DFT results

1. monoclinic SrLaCuRuO$_6$ in #7: r2SCAN+U maximum integrated spin magnetization within an atomic sphere 1.54 Bohr magnetons, altermagnetic stabilisation energy, min E$_{other}$ − min E$_{AM}$ -1.9 meV per magnetic atom
2. V4W4Mo3 in C2/m: DFT (r2SCAN) C46 -24.9 GPa
3. orthorhombic SnAs$_2$Te$_4$ in #63: r2SCAN+rVV10 atomic volume 29.2 A^3/atom
4. tetragonal PdAg$_2$F in #123: DFT (r2SCAN) interband ε$_2$ at 0.5 eV 0.47, interband ε$_2$ at 0.75 eV 6.4, interband ε$_2$ at 1 eV 6.4, interband ε$_2$ at 1.25 eV 6.8, interband ε$_2$ at 1.5 eV 7.4, interband ε$_2$ at 2 eV 9.6
5. hexagonal Cu$_4$LaSc in P6/mmm, No. 191: DFT (r2SCAN) B$_0$ 86 GPa
6. YAgTe2 in P21/c: r2SCAN+rVV10 electron band mass 0.72 m0
7. tetragonal anhydrous calcium sulfate in #88: r2SCAN + spin-orbit coupling valence-band spin-splitting energy 0.00 meV, α (VB spin splitting) 0.00 eV Å, magnitude of the conduction-band spin splitting 0.00 meV, spin-splitting coefficient α$_{CB}$ 0.00 eV Å
8. triclinic Sr$_3$Ga$_8$Ti$_3$O$_{20}$ in #2: r2SCAN+U shifted to the HSE06 gap calculated absorption onset relative to the band gap 0.21 eV, optical absorption edge at 10 μm⁻¹ (direct transitions only) 1.87 eV, α$_{dir}$(589 nm) 2.5 per μm, ideal solar cell efficiency η (thickness L = 0.5 μm, direct absorption) 13.9 %